Calculated properties

## SiCl<sub>2</sub>OCH<sub>3</sub>/NbSi<sub>2</sub>(10-12) (Si-terminated)
rev-vdW-DF2 results
longest intra-adsorbate Si-Cl bond length: 2.10 Å

## SiCl<sub>2</sub>OCH(CH<sub>3</sub>)<sub>2</sub> on Si-terminated C54-TiSi<sub>2</sub>(111)
rev-vdW-DF2 results
longest intra-adsorbate Si-Cl bond length: 2.12 Å